HISS+SOC predicts that Sc$_3$Co$_6$CdIn$_2$ (C2/m) has a calculated band gap of 0.0 eV.
PBEsol predicts that K2Rb2SeTe (R3m) has a volume of 43 Å³ per atom.
r2SCAN+D3(BJ) predicts that VMo$_6$ (R$\bar{3}$m) has a calculated band gap of 0.0 eV.
HSE06 gives D022 Pd$_3$In (under uniaxial strain of +1.5% in the [110] direction) (remark: without LO-TO splitting) a highest zone-center phonon of 199 cm⁻¹.
r2SCAN predicts that Ti3GaC (Cmcm) (-0.8% uniaxial strain along [001]) (remark: without LO-TO splitting) has a highest zone-center phonon of 630 cm⁻¹.
Experiment gives unstrained SnO (P4/nmm) a band gap of 0.7 eV. HSE06 gives SnO (tin monoxide) (Pmn2$_1$) (shear strain of +3.6% between the [100] and [001] directions) a calculated band gap of 2.1 eV.
HSE03+SOC gives BaZnGa$_2$Al (I$\bar{4}$m2) (under uniaxial strain of +1% in the [001] direction) a volume of 23 Å³ per atom.
M08-HX gives Ba3STe2 (P-3m1) a calculated band gap of 4.2 eV.
MS2 gives Pb3ZnSTe3 (R3m) (remark: doubtful: it includes the strain energy of another functional's geometry) a formation energy of -0.3 eV per atom.
PBEsol gives Ag$_2$AuIn (P4/mmm) (remark: without LO-TO splitting) a highest zone-center phonon of 154 cm⁻¹.
r2SCAN+D3(BJ) gives Ca$_4$SnAs (P4/mmm) a density of states within about 0.2 eV of the Fermi level of 0.409 states/eV per atom.
PET-OMAD-S (machine-learned potential) gives Ba2SrAs2 (P-3m1) (+0.75% biaxial strain in the (0001) plane) an energy relative to the unstrained cell of 0.827 meV/atom and a mean in-plane stress, positive in tension of 0.501 GPa.
HSE06 gives Al$_4$Sn$_2$TeS (I$\bar{4}$) (remark: doubtful) a hole mass (harmonic mean over directions) of 0.506 m_e.
LDA predicts that Li2AgAuHfS4 (I222) has a volume of 20 Å³ per atom.
PET-OMAD-S (machine-learned potential) predicts that La$_2$SrSnO$_6$ (R$\bar{3}$) (remark: without LO-TO splitting) has a highest zone-center phonon of 568 cm⁻¹.
LDA predicts that MgTiF$_6$ (magnesium hexafluorotitanate) (Fm$\bar{3}$m) has a lowest optical phonon at the zone centre (negative if imaginary) of 26.88 cm⁻¹.
HSE06 predicts that Al$_8$P$_7$As (F$\bar{4}$3m) (same cell size and shape as Ga$_8$P$_7$As) has a calculated smallest direct gap of 2.097 eV.
PET-MAD-S 1.6 (machine-learned potential) gives CaPt$_2$Zn$_3$ (P6/mmm) a bulk modulus of 106 GPa.
r2SCAN+D3(BJ)-ATM gives CdHg3Te4 (R3m) (at 0.5 GPa) a volume of 35 Å³ per atom.
WC+SOC gives Mo$_2$Ru (I4/mmm) (same cell size and shape as Ta$_2$Ru) a calculated band gap of 0.0 eV.
PET-OMat-S (machine-learned potential) gives BeCN$_2$ (I$\bar{4}$2d) (at 12 GPa) a volume of 8 Å³ per atom.
rVV10+SOC gives NbReS3Se (P3m1) a calculated band gap of 0.0 eV.
MS1 gives half-Heusler MgPtSb a density of states within about 0.2 eV of the Fermi level of 0.400 states/eV per atom and a mean Fermi velocity of 8.323 10⁵ m/s.
PET-OMat-S (machine-learned potential) predicts that SnPb$_3$S$_3$Se (Pmmm) has a shear modulus (Hill average) of 24.82 GPa, a Young's modulus (Hill average) of 63.70 GPa, a highest zone-centre vibration of the computed cell of 197.6 cm⁻¹, a Poisson's ratio (Hill average) of 0.283, a longitudinal speed of sound in a polycrystal of 3.435 km/s and a transverse speed of sound in a polycrystal of 1.889 km/s.